Calculated properties

β-NaFeO2 by PBE+U → ΔH_f -1.8 eV per atom [experimental value: formation enthalpy = -698.3 kJ/mol, or -1.809 eV/atom (orthorhombic, 298 K)]
HfGe2O6 (space group P42/mnm) by PBE → ΔH_f -2.1 eV per atom
Br6 In2 Si1 (space group No. 225) by optB86b-vdW → ΔH_f -0.7 eV per atom
Na3As-type Na3P by r2SCAN → ΔH_f -0.5 eV per atom [experimental value: formation enthalpy = -32 kcal/mol (Na3As type)]
C1 Nb1 Ti2 (space group No. 194) by r2SCAN → ΔH_f -0.5 eV per atom
B1 Ni2 Zn1 (space group No. 38) by r2SCAN → ΔH_f -0.2 eV per atom
Mg2 N3 Nb1 (space group No. 36) by r2SCAN → ΔH_f -1.2 eV per atom
Cu2 K1 Se4 Ta1 (space group No. 40) by r2SCAN+rVV10 → ΔH_f -0.8 eV per atom
Al1 Ca1 Ge1 H1 (space group No. 156) by PBE → ΔH_f -0.5 eV per atom
Al8 Fe1 Mn4 (space group No. 71) by r2SCAN → ΔH_f -0.2 eV per atom
S2 Sb1 Tl1 (space group No. 2) by r2SCAN → ΔH_f -0.4 eV per atom
Co1 Ge1 Na1 O4 (space group No. 2), spin polarization neglected by r2SCAN → ΔH_f -1.7 eV per atom
Cr5 K1 Se4 Te4 (space group No. 12) by r2SCAN → ΔH_f -0.8 eV per atom
Bi1 La1 Mo1 O6 (space group No. 54) by r2SCAN+U → ΔH_f -2.4 eV per atom
Pd6TlAl (space group P4/mmm) by r2SCAN → ΔH_f -0.4 eV per atom
Ga1 I3 O9 (space group No. 173) by r2SCAN+rVV10 → ΔH_f -0.7 eV per atom